{"compound": "tetragonal Mo3Ta5", "space_group": "P4/mmm", "method": "DFT-PBEsol", "lowest ω_opt(Γ) (< 0 if imaginary) [cm^-1]": 38.14, "ρph(300 K) in the ab plane [μΩ cm]": 7.941, "e-ph resistivity at 300 K (I ∥ c) [μΩ cm]": 12.98, "λep": 0.566, "electron mean free path (EMFP) at 300 K [nm]": 8.750}
{"compound": "Ga8TeSe7", "space_group": "P3m1", "system": "+1.5% uniaxial strain along [11-20], other dimensions held", "method": "rVV10", "lowest ω_opt(Γ) (< 0 if imaginary) [cm^-1]": 11.10}
{"compound": "triclinic SnCu2BeSeS3", "space_group": "P1", "system": "under 10 GPa", "method": "DFT-PBEsol", "lowest ω_opt(Γ) (< 0 if imaginary) [cm^-1]": 57.24}
{"compound": "tetragonal Al7Lu2Mg", "space_group": "P-4m2", "method": "DFT-PBEsol", "lowest ω_opt(Γ) (< 0 if imaginary) [cm^-1]": 41.88}
{"compound": "CaBi2SnO6", "space_group": "R3", "system": "+1% uniaxial strain along [11-20], other dimensions held", "method": "DFT-PBEsol", "lowest ω_opt(Γ) (< 0 if imaginary) [cm^-1]": 71.96, "average high-frequency dielectric constant": 5.635, "static refractive index n(0) averaged over directions": 2.374}
{"compound": "cubic IrMgNaH6", "space_group": "F-43m", "method": "MACE-MPA-0 (machine-learned potential)", "lowest ω_opt(Γ) (< 0 if imaginary) [cm^-1]": 137.8}
{"compound": "cubic GaNiAs", "space_group": "F-43m", "method": "MACE-MPA-0 (machine-learned potential)", "lowest ω_opt(Γ) (< 0 if imaginary) [cm^-1]": 150.0}
{"compound": "orthorhombic IrSr2O3", "space_group": "Immm", "method": "SevenNet-0 (machine-learned potential)", "lowest ω_opt(Γ) (< 0 if imaginary) [cm^-1]": 82.04}
{"compound": "hexagonal VRbCl3", "space_group": "P6_3/mmc", "method": "DFT-HSE06", "remark": "not the ground state", "lowest ω_opt(Γ) (< 0 if imaginary) [cm^-1]": 12.76}
{"compound": "Ta5Pt", "space_group": "Cmmm", "method": "EAM (force field)", "lowest ω_opt(Γ) (< 0 if imaginary) [cm^-1]": 56.70}
{"compound": "monoclinic In2SrI4", "space_group": "C2/m", "method": "DFT-PBEsol", "lowest ω_opt(Γ) (< 0 if imaginary) [cm^-1]": 26.94, "average high-frequency dielectric constant": 5.433, "static refractive index n(0) averaged over directions": 2.331}
{"compound": "La3Se2SF3", "space_group": "R32", "system": "on the lattice of Y3Se2SF3", "method": "DFT-r2SCAN", "lowest ω_opt(Γ) (< 0 if imaginary) [cm^-1]": 100.6, "average high-frequency dielectric constant": 5.988, "static refractive index n(0) averaged over directions": 2.447}
{"compound": "cubic AlCuIrZr", "space_group": "F-43m", "method": "DFT-HSE06", "lowest ω_opt(Γ) (< 0 if imaginary) [cm^-1]": 86.06}
{"compound": "tetragonal Rh2WMg", "space_group": "P4/mmm", "system": "(100)-plane biaxial strain: +4.5%", "method": "PET-OMAD-S (machine-learned potential)", "lowest ω_opt(Γ) (< 0 if imaginary) [cm^-1]": 117.6}
{"compound": "RbPbSbCl6", "space_group": "P312", "system": "at 1.5 GPa", "method": "DFT-r2SCAN", "lowest ω_opt(Γ) (< 0 if imaginary) [cm^-1]": -45.26, "average high-frequency dielectric constant": 3.354, "static refractive index n(0) averaged over directions": 1.831, "double refraction (ne − no)": -0.151}
{"compound": "trigonal KAsS2", "space_group": "P-3m1", "method": "DFT (LDA)", "lowest ω_opt(Γ) (< 0 if imaginary) [cm^-1]": 62.53}
{"compound": "hexagonal SnNbTiC", "space_group": "P6_3mc", "method": "PET-MAD-S 1.6 (machine-learned potential)", "lowest ω_opt(Γ) (< 0 if imaginary) [cm^-1]": 64.36}
{"compound": "Li2CdSiSe2STe", "space_group": "Cm", "system": "+1.6% biaxial strain in the (001) plane", "method": "DFT-r2SCAN", "lowest ω_opt(Γ) (< 0 if imaginary) [cm^-1]": 55.32, "average high-frequency dielectric constant": 5.467, "static refractive index n(0) averaged over directions": 2.338}
{"compound": "orthorhombic magnesium orthogermanate", "space_group": "Fddd", "method": "rigid-ion Morse (force field)", "lowest ω_opt(Γ) (< 0 if imaginary) [cm^-1]": -169.2}
{"compound": "Mg4ZnO5", "space_group": "I4/m", "method": "MACE-MPA-0 (machine-learned potential)", "lowest ω_opt(Γ) (< 0 if imaginary) [cm^-1]": 179.3}
{"compound": "rhombohedral cadmium(II) selenide", "space_group": "R3m", "system": "[1-100] axis strained uniaxially by -3%", "method": "Stillinger-Weber (force field)", "lowest ω_opt(Γ) (< 0 if imaginary) [cm^-1]": 40.70}
{"compound": "hexagonal Sn2Se", "space_group": "P6_3/mmc", "method": "BEEF-vdW", "lowest ω_opt(Γ) (< 0 if imaginary) [cm^-1]": -79.78}
{"compound": "hexagonal Fe2Ge", "space_group": "P6_3/mmc", "method": "PET-OMat-S (machine-learned potential)", "lowest ω_opt(Γ) (< 0 if imaginary) [cm^-1]": -114.0}
{"compound": "orthorhombic AlGaBP3", "space_group": "Imm2", "method": "DFT-HSE06", "lowest ω_opt(Γ) (< 0 if imaginary) [cm^-1]": 116.6}